Computed values

r2SCAN+rVV10 gives the (101) face of orthorhombic Sc₃SbS (Pnma, #62) a workfunction of 3.2 eV.

r2SCAN+U predicts that v_{Ni}⁰ in triclinic Na₂LiNi₃O₆ (P1̄, #2) has a vacancy-induced Δμ_tot of 0.00 μB.

an optimally tuned hybrid with spin-orbit coupling gives tetragonal ZnBeO₂ (I4̄2d, #122) a calculated VBM–CBM gap of 5.8 eV.

r2SCAN+U, scaled to measurement gives monoclinic Na₃Mg₂SbO₆ (C2/m, #12) a r²SCAN+U emission energy Eem of Mn²⁺ of 1.63 eV.

HSE06 gives rhombohedral Mg₃TeO₆ (R3, #146) a calculated VBM–CBM gap of 5.0 eV.

r2SCAN predicts that the (211) face of tetragonal TiTa₂B₂ (P4/mbm, #127) has a surface formation energy of 3.2 J/m^2.

r2SCAN predicts that the (131) surface of Ta5Au (Cmmm) has a workfunction of 4.6 eV.

r2SCAN0 gives Ba23Sr8VO32 (P4/mmm) a calculated VBM–CBM gap of 3.2 eV.

r2SCAN predicts that tetragonal ZrTi₃Ge₂ (I4mm, #107) has a net magnetic moment μ of 0.0 Bohr magnetons per atom.

r2SCAN+rVV10 predicts that orthorhombic Y₂MgTe (Cmcm, #63) has an E_form of the lowest-energy stoichiometric antisite pair of 1.21 eV.

r2SCAN+rVV10 predicts that the (310) surface of Ta3Sn (Pm-3n) has a surface formation energy of 2.5 J/m^2.

r2SCAN predicts that v_{N}⁰ in monoclinic GaAl₇N₈ (Cm, #8) (N-rich) has a formation energy of 5.8 eV.

HSE06 predicts that orthorhombic Si₄TeSe₃ (Pmn2₁, #31) has a calculated VBM–CBM gap of 0.3 eV.

HSE06 predicts that orthorhombic Sr₂Al₂O₅ (Ima2, #46) has a calculated VBM–CBM gap of 4.7 eV.

r2SCAN gives monoclinic Rh₈Sb₂₃ (Pm, #6) (no spin) a D_calc of 7.50 g/cm^3, an energy of cohesion of 3.64 eV per atom and a total DOS at the Fermi energy of 0.225 per eV per atom.

r2SCAN gives monoclinic Ca₂Ag₃Ga (Cm, #8) an enthalpy of formation of -0.3 eV per atom.